Simulation summary

We ran r2SCAN on an O atom (bonded to 1 In, 2 Ga and 1 Zn; 3.61 Å from the defect) at interstitial H (charge -1; as H on metal; nearest metals Zn at 1.7 Å, Ga at 1.7 Å, Ga at 3.1 Å, In at 3.4 Å and In at 3.4 Å) in amorphous form of InGaZnO₄ (remark: not checked against measurements; a learned potential made the glass; usually not the lowest form at this charge; includes a lasting rearrangement of the glass; without the cell's charged background, about 0.2 eV higher per unit of positive charge; with the core hole its sign may differ) and found that its initial-state O 1s binding-energy shift (relative to its element's mean in the defect-free film) is 0.52 eV and its initial-state O 1s binding-energy shift (relative to the same atom without the defect) is -0.48 eV. When an O atom (bonded to 2 In and 2 Zn; 2.42 Å from the defect) at interstitial H (charge -1; as a hydroxyl; nearest metals Zn at 2.3 Å, Zn at 2.4 Å, Zn at 2.8 Å, Zn at 2.8 Å and In at 2.8 Å) in amorphous mixed oxide of indium, gallium and zinc in the atomic proportions 5:1:6 is calculated with r2SCAN (remark: not checked against measurements; a learned potential made the glass; it may ionize in a larger cell; metals trap two of the electrons, and in HSE06 such forms are almost never as stable as charge +1; includes a lasting rearrangement of the glass; without the cell's charged background, about 0.2 eV higher per unit of positive charge; with the core hole its sign may differ), the initial-state O 1s binding-energy shift (relative to its element's mean in the defect-free film) is -0.26 eV and the initial-state O 1s binding-energy shift (relative to the same atom without the defect) is -0.17 eV. We ran r2SCAN on an O atom (bonded to 3 In and 1 Zn; 3.43 Å from the defect) at an O vacancy (charge +2; the missing O was bonded to 2 In and 1 Ga; nearest metals In at 2.0 Å, In at 2.2 Å, Ga at 2.3 Å, In at 3.6 Å and Zn at 3.8 Å) in amorphous mixed oxide of indium, gallium and zinc in the atomic proportions 10:1:1 (remark: not checked against measurements; a learned potential made the glass; includes a lasting rearrangement of the glass; without the cell's charged background, about 0.2 eV higher per unit of positive charge; with the core hole its sign may differ) and found that its initial-state O 1s binding-energy shift (relative to its element's mean in the defect-free film) is 0.16 eV and its initial-state O 1s binding-energy shift (relative to the same atom without the defect) is 0.26 eV. We ran r2SCAN on an O atom (neighbours Ga at 1.89 Å (which has 4 O), Ga at 2.02 Å (5 O), In at 2.14 Å (5 O), In at 2.57 Å (5 O), In at 2.60 Å (6 O); 2.68 Å from the defect) at an O vacancy holding one H (charge -1; as H on metal; the missing O was bonded to 4 In; nearest metals In at 2.0 Å, In at 2.1 Å, In at 2.2 Å, In at 2.8 Å and Ga at 3.3 Å) in amorphous indium gallium oxide with an atomic In:Ga ratio of 1:2 (remark: not checked against measurements; a learned potential made the glass; metals trap two of the electrons, and in HSE06 such forms are almost never as stable as charge +1; without the cell's charged background, about 0.2 eV higher per unit of positive charge; with the core hole its sign may differ) and found that its initial-state O 1s binding-energy shift (relative to its element's mean in the defect-free film) is -0.18 eV and its initial-state O 1s binding-energy shift (relative to the same atom without the defect) is -0.52 eV. When an O atom (bonded to 3 Zn; to 4 Zn without the defect; 1.63 Å from the defect) at interstitial H (charge -1; as a hydroxyl; nearest metals Zn at 2.5 Å, Zn at 2.5 Å, Zn at 2.6 Å, Ga at 2.7 Å and In at 2.8 Å) in amorphous In-Ga-Zn oxide (In:Ga:Zn = 1:1:2) is calculated with r2SCAN (remark: not checked against measurements; a learned potential made the glass; metals trap two of the electrons, and in HSE06 such forms are almost never as stable as charge +1; includes a lasting rearrangement of the glass; without the cell's charged background, about 0.2 eV higher per unit of positive charge; with the core hole its sign may differ), the initial-state O 1s binding-energy shift (relative to its element's mean in the defect-free film) is -0.66 eV and the initial-state O 1s binding-energy shift (relative to the same atom without the defect) is -0.65 eV. We ran r2SCAN on an O atom (bonded to 3 In and 1 Zn; 3.38 Å from the defect) (the higher in shift of 2 such) at interstitial H (charge +1; as a hydroxyl; nearest metals In at 2.3 Å, In at 2.6 Å, Zn at 2.6 Å, In at 2.6 Å and In at 2.8 Å) in amorphous In-Ga-Zn oxide (In:Ga:Zn = 4:1:1) (remark: not checked against measurements; a learned potential made the glass; without the cell's charged background, about 0.2 eV higher per unit of positive charge; with the core hole its sign may differ) and found that its initial-state O 1s binding-energy shift (relative to its element's mean in the defect-free film) is 0.21 eV and its initial-state O 1s binding-energy shift (relative to the same atom without the defect) is 0.02 eV. When an O atom (bonded to 1 In and 3 Zn; 3.07 Å from the defect) at interstitial H (charge -1; as H on metal; nearest metals Zn at 1.6 Å, Zn at 1.7 Å, Ga at 3.1 Å, In at 3.3 Å and In at 3.3 Å) in amorphous mixed oxide of indium, gallium and zinc in the atomic proportions 3:1:2 is calculated with r2SCAN (remark: not checked against measurements; a learned potential made the glass; usually not the lowest form at this charge; without the cell's charged background, about 0.2 eV higher per unit of positive charge; with the core hole its sign may differ), the initial-state O 1s binding-energy shift (relative to its element's mean in the defect-free film) is 0.24 eV and the initial-state O 1s binding-energy shift (relative to the same atom without the defect) is -0.07 eV. We ran r2SCAN on an O atom (bonded to 2 Ga and 1 Zn; 3.20 Å from the defect) at an O vacancy holding two H (charge +2; as one H on metal and a hydroxyl; the missing O was bonded to 3 Ga; nearest metals Ga at 1.8 Å, Ga at 2.4 Å, Ga at 2.8 Å, Ga at 2.9 Å and Ga at 3.1 Å) in amorphous mixed oxide of indium, gallium and zinc in the atomic proportions 1:4:1 (remark: not checked against measurements; a learned potential made the glass; without the cell's charged background, about 0.2 eV higher per unit of positive charge; with the core hole its sign may differ) and found that its initial-state O 1s binding-energy shift (relative to its element's mean in the defect-free film) is -0.19 eV and its initial-state O 1s binding-energy shift (relative to the same atom without the defect) is 0.26 eV.